{"compound": "HfO2(001) (monoclinic, clean surface)", "system": "surface Hf atom (bonded to 6 O, and to C of the adsorbate; 1.2 Å below the adsorbate-free surface's top heavy atom) beside intact adsorbed CO, coverage 0.95 per nm²", "method": "PBEsol ΔSCF on r2SCAN+rVV10 geometries", "remark": "its lab check passed, but had no case like this; the surface is metastable, as it has a lower form; its calibration, in a metal, may not carry over; a bond of the surface opens; less sure for a transition metal in a compound", "Hf 4f7/2 binding energy (referenced to the vacuum level of the adsorbate-free surface, calibrated to one measured line) [eV]": 21.52}
{"compound": "hydroxyl-free, siloxane-reconstructed α-quartz SiO2(0001) surface", "system": "Hf atom (in Cl3Hf; bonded to 3 Cl, and to 3 O of the surface) of the adsorbed product of the step HfCl4 → HfCl3* + Cl*, coverage 0.70 per nm²", "method": "HSE06 ΔSCF on r2SCAN+rVV10 geometries", "remark": "its lab check passed, but had no case like this; its calibration, in a metal, may not carry over; the product may have lower forms; less sure for a transition metal in a compound", "Hf 4f7/2 binding energy (referenced to the vacuum level of the adsorbate-free surface, calibrated to one measured line) [eV]": 23.08}